Computed values

CsHf2Zr3N6 [P-3m1] / r2SCAN meta-GGA / G-modulus 100 GPa / elastic modulus (E) 252 GPa